DFT results

non-crystalline In-Zn oxide of metal composition In:Zn = 5:1, In atom (bonded to 6 O; to 5 O without the defect; 3.43 Å from the defect) at interstitial H (charge -1; as H on metal; nearest metals In at 1.9 Å, In at 2.0 Å, In at 2.7 Å, In at 2.9 Å and In at 3.4 Å); LAK on r2SCAN geometries (remark: such values missed their lab check, which had only other elements; a learned potential made the glass; usually not the lowest form at this charge; includes a lasting rearrangement of the glass); ¹¹⁵In NMR quadrupolar coupling parameter C_Q 196 MHz
non-crystalline In-Zn oxide of metal composition In:Zn = 1:3, Zn atom (bonded to 3 O; to 4 O without the defect; 1.76 Å from the defect) at an O vacancy (charge 0; the missing O was bonded to 1 In and 3 Zn; nearest metals Zn at 1.7 Å, Zn at 1.8 Å, In at 2.0 Å, Zn at 2.4 Å and In at 3.3 Å); LAK on r2SCAN geometries (remark: such values missed their lab check; a learned potential made the glass); ⁶⁷Zn quadrupole coupling C_Q (eQV_zz/h) 12.9 MHz
Al(CH3CH(CH2)CH3)2(N(CH3)2) adsorbed on Al-terminated Al3Ti(110); r2SCAN+rVV10//rev-vdW-DF2 (remark: the same calculation in rev-vdW-DF2 missed its lab check); E$_{ad}$ (negative = bound) -1.96 eV; formation energy referenced to solid Al and gas-phase CH$_4$, NH$_3$ and H$_2$ 5.67 eV
amorphous In-Zn oxide (In:Zn = 1:1), O atom (neighbours Zn at 1.93 Å (which has 4 O), Zn at 1.96 Å (4 O), Zn at 2.01 Å (4 O), In at 2.22 Å (6 O)), defect-free, quenched sample 3, 1 eV broadening, energy scale calibrated to ZnO's measured peak; r2SCAN with half a core hole (remark: not checked against measurements; a learned potential made the glass); X-ray absorption cross-section σ at O K-edge peak 1 of 2 1.21 Mb; O K-edge absorption cross section at the 2nd of 2 peaks 0.37 Mb
Ti(OiPr)4 adsorbed on β-Si3N4(0001) with 6.0 OH and 6.0 NH per nm², associative (non-dissociative) adsorption at 0.67 nm⁻²; r2SCAN+rVV10 (remark: the surface is metastable, as it has a lower form); adsorbate net charge from Bader analysis 0.08 e; change in vacuum level on adsorption -1.58 eV
cyclo[C(CHC)CCCHCHCH]* → CCHCHCHC(C)CHC* on Ru(10-11); harmonic transition-state theory on rev-vdW-DF2 (remark: this method missed its lab check on barriers; the barrier may be far too high, as the path may not begin at the reactant's lowest pose); log₁₀ of the forward rate constant k$_f$ (s⁻¹) at 200 °C 0.9; log₁₀ of the forward rate constant k$_f$ (s⁻¹) at 300 °C 3.1; log₁₀ of the forward rate constant k$_f$ (s⁻¹) at 400 °C 4.7; log10 k$_b$(300 °C) in s⁻¹, backward reaction -0.9
interstitial oxygen in amorphous InGaZnO$_4$, site hosting a peroxide anion at net defect charge 0, cation–O distances 1.94 Å (Ga) and 2.21 Å (In) for one atom, 2.10 Å (In) and 2.17 Å (Zn) for the other; HSE06 (relaxed in HSE06) (remark: a learned potential made the glass; not checked against measurements, and a related check on crystals missed; one site in one model); (0/−1) defect level below the bottom of the conduction band 1.00 eV; (−1/−2) defect level below the bottom of the conduction band 1.57 eV; (0/−2) defect level above the top of the valence band 1.11 eV; (0/−1) defect level above the top of the valence band 1.40 eV; (−1/−2) defect level above the top of the valence band 0.82 eV
3C polytype of SiC (F-43m) with tin substituting for 3.7% of the silicon at a dopant density of 1.8×10²¹ cm⁻³, without spin-orbit coupling, periodic arrangement of neutral dopant atoms, undoped bulk r2SCAN cell dimensions; TASK on r2SCAN geometries (remark: not checked against measurements); impurity potential seen by electrons 0.89 eV from E$_C$ at a crystal momentum transfer of 0.96 Å⁻¹ (rms matrix element × V$_{cell}$) 4 eV Å³
gaseous SiCl(OMe)2, name: chlorodimethoxosilicon; ωB97X-D3(BJ); energy of zero-point vibrations 2.385 eV
wurtzite GaN (P63mc), Ga on N's site, net spin 2 μB at charge 0 and 1 μB at charge -1; HSE (remark: from an extrapolated curve; such barriers missed their lab check, and real ones can be far lower); classical electron capture barrier at charge 0 from the configuration coordinate diagram 0.00 eV; classical hole capture barrier at charge -1 from the configuration coordinate diagram 2.15 eV
TaCl$_5$⁻ formation through loss of neutral CO in DEA to gaseous TaCl$_5$(CO); ωB97M-V//ωB97X-D3(BJ) (remark: not checked against measurements; far from the other functionals); reaction threshold energy from thermochemistry at 0 K -2.37 eV
α-quartz silicon(IV) oxide (P3$_2$21, No. 154), substitutional germanium impurity at the silicon site adjacent to a substitutional nitrogen impurity at the oxygen site, charge state -1; r²SCAN (remark: such values missed their lab check); O 1s E$_B$(defective) − E$_B$(pristine) in the initial-state picture for an atom 2.2 Å from the defect centre -1.29 eV; Si 2p E$_B$(defective) − E$_B$(pristine) in the initial-state picture for an atom 2.2 Å from the defect centre -1.99 eV; initial-state ΔE$_B$(O 1s), defective minus perfect crystal, for a single atom 2.3 Å from the defect centre (lower signed value of 2 site types there) -1.32 eV; initial-state O 1s core-level binding energy shift relative to the pristine crystal for an atom 2.3 Å from the defect center (higher value of 2 inequivalent site types at that distance) -1.26 eV; O 1s E$_B$(defective) − E$_B$(pristine) in the initial-state picture for an atom 3.0 Å from the defect centre -1.22 eV; Si 2p E$_B$(defective) − E$_B$(pristine) in the initial-state picture for an atom 3.1 Å from the defect centre -0.99 eV
Si(111) covered by 1 ML H (one per top Si atom), etch step (*Si)3SiF + HF(g) + H2O(g) → (*Si)2SiF2 + *SiH + H2O(g) (HF breaking the Si-Si back bond, with H2O as the proton's relay), cell area 1.15 nm²; r2SCAN+rVV10; zero-point energy correction to the co-adsorption energy of the reactant pair before reaction 0.17 eV
lutetium-doped Hf$_{0.5}$Zr$_{0.5}$O$_2$, monoclinic P21/c polymorph, 6.25% cation-site substitution, 1.56% of O sites vacant as compensation, epitaxially strained to the (001) plane of the polar phase at -2% biaxial strain, in its own lowest-energy orientation, single Hf$_{15}$Zr$_{15}$Lu$_2$O$_{63}$ SQS; LDA (remark: not checked against measurements); tr(ε^S)/3 (static, relative) 17.3; strain-clamped static relative permittivity normal to the film, longest cell axis out of plane and unique twofold axis in plane 14.9; mean electronic dielectric constant 5.11; lowest principal low-frequency permittivity at constant strain, electronic plus ionic 14.8; middle eigenvalue of the static dielectric tensor at fixed strain 18.2; greatest principal value of the static relative permittivity tensor at zero strain change 19.0
neutral Rh atom interacting with a neutral Au atom in vacuum, unrestricted formalism, lowest electronic state obtained; scalar-relativistic r2SCAN; N$_α$ − N$_β$ at R = 1.8 Å 2; N$_α$ − N$_β$ at R = 2 Å 2; N$_α$ − N$_β$ at R = 2.2 Å 2; N$_α$ − N$_β$ at R = 2.4 Å 2
an adlayer of Me-amd on Al/Ni-terminated NiAl(110), 1.64 nm² cell, Me-amd: N,N'-dimethylacetamidinate; optB88-vdW//rev-vdW-DF2 (remark: not checked against measurements; a forced packing, past saturation); adlayer formation energy per adsorbate at 4.3 nm⁻², from CH$_4$(g), NH$_3$(g) and H$_2$(g) 3.80 eV